Calculated properties

GaTeBr (space group Pnma, #62) by HSE06+D3 => calculated band gap 2.93 eV
HgBeTe2 (space group Pna21), carriers: both by HSE06 => complexity factor of the holes in HSE06 0.9, assured complexity factor of the holes in HSE06 0.9, least vertical distance from the holes' band to the next, near its edge, in HSE06 0.07 eV, mean mass of the heavier carrier in HSE06 0.43 mₑ